Calculations on the reaction O-H* + Ru(EtCp)2 → O-Ru(EtCp)* + EtCpH (Ru(EtCp)2 = bis(ethylcyclopentadienyl)ruthenium) at a full inhibitor layer of methanesulfonic acid (bound by MeSO3H + OH* → CH3SO3* + H2O; 0.7 per nm²) on methylated amorphous SiO₂ as a model for SiOCH, with 2.8 Si–CH₃ nm⁻² and 1.4 OH nm⁻² (in-plane cell area 1.45 nm²) with r2SCAN+rVV10 (remark: not checked against measurements; one patch of a glass that a learned potential made; the slab may have a lower form) yield an E_TS relative to the separated reactants of 1.78 eV, a surface reaction barrier starting from the adsorbed state of 2.44 eV, a ΔE‡ shift of the TS level by the inhibitor (inhibited − uninhibited, best site on each) of 0.60 eV, an energy of the adsorbed products relative to the separated reactants of 0.97 eV and a reaction energy between isolated reactants and isolated products of 2.38 eV.